DFT results

compound; space group; case; theory; result
MoZrTi2C4; C2/m, No. 12; ε_biax = +0.75% in the (001) plane; DFT-PBE; density of states within about 0.2 eV of the Fermi level 0.348 states/eV per atom
MoW6; Fmmm, No. 69; ε_biax = +1% in the (010) plane; DFT-r2SCAN; "density of states within about 0.2 eV of the Fermi level 0.444 states/eV per atom; energy relative to the unstrained cell 5.291 meV/atom; mean in-plane stress, positive in tension 5.210 GPa"